r2SCAN gives manganese segregated at the Ir(111)∥N-terminated wz-AlN(000$\bar{1}$) coincidence interface (one impurity atom per 0.77 nm², near-coincidence match of 4:3 surface cells, in-plane rotation 30°, misfit accommodated by straining AlN 1% and 1%) (remark: this method missed its lab check; an idealized interface, with no sites tried inside the AlN; the fracture surfaces are metastable; includes a transfer of charge that parted faces wouldn't have) a Rice-Wang change in work of separation per solute atom, solute on the AlN fracture surface (negative if embrittling) of -0.91 eV and a ΔW$_{sep}$ (solute on the AlN fracture surface) of -0.19 J/m2.
HSE06 on r2SCAN geometries gives an O atom (bonded to 2 In, 1 Ga and 1 Zn; 2.90 Å from the defect) at interstitial H (charge -1; as H on metal; nearest metals Zn at 1.6 Å, In at 1.9 Å, Zn at 2.5 Å, Ga at 3.5 Å and Ga at 3.5 Å) in InGaZnO$_4$ in the amorphous state (remark: such values missed their lab check; a learned potential made the glass; usually not the lowest form at this charge) a ¹⁷O NMR quadrupolar coupling parameter C_Q of 1.81 MHz.
HSE06 predicts that Al on Ga's site next to Mg on Ga's site in wurtzite GaN (space group P63mc) (charge 0, spin 1/2, about C1 symmetry, nucleus: N with 3 Ga at 1.90 to 1.91 Å and 1 Mg at 2.05 Å, with the most spin) (remark: may not be the lowest state of this charge; not fully relaxed; the cell is far too small for this state) has an isotropic part of the nitrogen-14 hyperfine tensor of 1.84 MHz, a nitrogen-14 anisotropic hyperfine parameter (A∥ − a)/2 of 3.06 MHz, a C$_Q$(¹⁴N) of -1.38 MHz, a η of 0.05, a Voronoi spin population of the atom of 0.058 electrons and a PAW-sphere s spin population of the atom of 0.001 electrons.
r2SCAN predicts that a Ga atom (bonded to 4 O; 2.76 Å from the defect) at interstitial H (charge -1; as a hydroxyl; nearest metals Ga at 2.4 Å, Ga at 2.5 Å, Ga at 2.8 Å, In at 2.9 Å and In at 3.2 Å) in In-Ga-O in the amorphous phase (In:Ga at. ratio 1:2) (remark: not checked against measurements; a learned potential made the glass; metals trap two of the electrons, and in HSE06 such forms are almost never as stable as charge +1; includes a lasting rearrangement of the glass; without the cell's charged background, about 0.2 eV higher per unit of positive charge; with the core hole its sign may differ) has a Ga 1s binding energy shift in the initial-state approximation, relative to the Ga mean in the pristine film of -0.20 eV and an initial-state chemical shift of the Ga 1s XPS binding energy from the same atom's defect-free value of -0.01 eV.
rev-vdW-DF2 gives the reaction Mo(Cp)* → Mo* + (Cp)* on Si-terminated Mo5Si3(110) (remark: this method missed its lab check; the saddle has no imaginary mode on a rigid slab; a much lower path may exist) a barrier height from the adsorbed reactant to the transition state of 3.09 eV.
PBEsol ΔSCF on r2SCAN+rVV10 geometries gives a C atom (in C5H5Co; bonded to H, 2 C and Co; one of 5 alike) of the adsorbed product of the step CoCp2 → Co(C5H5)* + C5H5* on adsorbate-free Al(111) (θ = 0.91 nm⁻²) (remark: its lab check passed, but had no case like this; the product may have lower forms) a C 1s binding energy (referenced to the Fermi level, calibrated to one measured line) of 284.77 eV.
HSE06 on r2SCAN geometries predicts that an O atom (of a hydroxyl; neighbours Zn at 2.03 Å (which has 5 O), In at 2.27 Å (6 O), In at 2.36 Å (5 O); H at 0.984 Å; 0.98 Å from the defect) at interstitial H (charge +1; as a hydroxyl; nearest metals Zn at 2.5 Å, Zn at 2.6 Å, Zn at 2.6 Å, In at 2.6 Å and In at 2.8 Å) in In-Zn-O in the amorphous phase (In:Zn at. ratio 1:1) (remark: such values missed their lab check; a learned potential made the glass) has a ¹⁷O NMR quadrupolar coupling parameter C_Q of -5.05 MHz and a quadrupole asymmetry parameter η of 0.38.
LAK on r2SCAN geometries gives an H atom (neighbours Ga at 1.65 Å (which has 4 O), In at 1.94 Å (5 O); nearest O at 2.35 and 2.48 Å; H at 2.05 Å) at an O vacancy holding two H (charge 0; as two H on metals; the missing O was bonded to 2 In and 2 Ga; nearest metals Ga at 2.2 Å, Ga at 2.2 Å, In at 2.3 Å, In at 2.8 Å and In at 3.4 Å) in In-Ga-O in the amorphous phase (In:Ga at. ratio 1:1) (remark: such values missed their lab check, which had only other elements; a learned potential made the glass) a C_Q(²H) of 0.052 MHz and a quadrupole asymmetry parameter η of 0.85.
r2SCAN predicts that an O atom (bonded to 1 In and 2 Ga; 3.16 Å from the defect) at interstitial H (charge +1; as a hydroxyl; nearest metals In at 2.3 Å, In at 2.6 Å, In at 2.7 Å, In at 2.7 Å and Ga at 3.0 Å) in In-Ga-O in the amorphous phase (In:Ga at. ratio 2:1) (remark: such values missed their lab check; a learned potential made the glass) has a ¹⁷O NMR quadrupolar coupling parameter C_Q of -3.90 MHz and a quadrupole asymmetry parameter η of 0.57.
BEEF-vdW on rev-vdW-DF2 geometries predicts that an ordered monolayer of the carboxylic acid C12H22O2 (R-COOH → RCOO* + ½ H2, R = undec-10-enyl) on bare Co(0001) substrate (Γ = 3.81 molecules nm⁻², 1/cell) (remark: this kind of calculation missed its lab check; such changes were mostly too negative) has a coating-induced work function change of -0.95 eV.
ωB97M-V/SMD//B3LYP-D4 predicts that the first intermediate in the aqueous cleavage of the Ge-O bond of Ge(OH)3-OSiH3 (a cluster model of SiGe's oxide) by H3PO4 (4 further explicit waters, etchant at 1 mol/L, associative path; at this point: adduct) has a WBI(Ge–O_leaving) of 0.60, an IAO partial charge of the central Ge of 1.73 e and an IAO partial charge of the leaving oxygen atom of -1.01 e.
HISS + one-dimensional multiphonon theory with HSE06 coupling predicts that B on Al's site next to a vacancy of N in wurtzite AlN (space group P63mc) (net spin 0 μB at charge +3 and 1 μB at charge +2) (remark: the repulsion is overstated; such values missed their lab check badly, and real capture can be far faster) has a hole capture cross section by direct multiphonon emission at 300 K for the defect in charge state +2 of 5.2e-22 cm².
HSE06 on r2SCAN+rVV10 geometries gives CaTiO$_3$ (perovskite, 8 f.u. cell, 2 Sr in place of Ca, 2 Zr in place of Ti) (single special quasi-random cell, stress-free bulk, Cc) (remark: not checked against measurements) a calculated VBM–CBM gap of 4.25 eV.
harmonic transition-state theory on optB88-vdW//rev-vdW-DF2 predicts that N(CH$_3$)$_2$* → CH$_3$NCH$_2$* + H* on the Al-terminated Ni$_2$Al$_3$(10$\bar{1}$1) surface (remark: the same calculation in rev-vdW-DF2 missed its lab check on barriers; the barrier may be too low, as DFT didn't follow the whole path) has a log10(k$_1$/s⁻¹), forward step, T = 200 °C of 3.8, a log10(k$_1$/s⁻¹), forward step, T = 300 °C of 5.5, a log10(k$_1$/s⁻¹), forward step, T = 400 °C of 6.7 and a lg(k$_{rev}$/s⁻¹) at 300 °C, site-normalised, unit coverages of 2.0.
HSE06 gives vanadium (V, which isn't a vacancy) on Zn's site in wurtzite ZnO (space group P63mc) (charge +1, spin 1, about C3v symmetry, nucleus: Zn with 4 O at 1.96 to 2.02 Å, 3.26 Å from the atom with the most spin, mean of 3 alike) (remark: the isotropic part lacks core polarization) a ⁶⁷Zn Fermi contact parameter a of 2.13 MHz and an axial component (A∥ − A$_{iso}$)/2 of the ⁶⁷Zn hyperfine tensor of 0.16 MHz.
ωB97X-D3(BJ) gives the addition reaction WOF$_4$ + HBr → W(OH)BrF$_4$ in the gas phase a singlet TS entropy relative to isolated reactants (T = 298 K, p = 1 bar) of -141.1 J/(mol K) and a ZPE(TS) − ΣZPE(isolated reactants) for the singlet path of -0.5 kJ/mol.